Computed values

ordered Al0.75Ga0.25As (space group P-43m) by GFN1-xTB (tight binding) => highest zone-center phonon frequency of the computed cell 340.0 cm^-1, E_mix (ref. GaAs and AlAs, both F-43m) -22.49 meV/atom